DFT results

- bixbyite In2O3 [Ia-3], As on O's site, charge +2, spin 1/2, about C1 symmetry, nucleus: In with 5 O at 2.09 to 2.24 Å and 1 As at 2.76 Å, 2.76 Å from the atom with the most spin: hybrid DFT (HSE06) (remark: this charge is never the stable one) CQ(¹¹⁵In) 227 MHz, asymmetry parameter η 0.21, net unpaired spin inside the atomic Voronoi polyhedron 0.042 electrons, PAW-sphere p spin population of the atom 0.010 electrons, d-projected spin magnetization within the atom's PAW sphere 0.012 electrons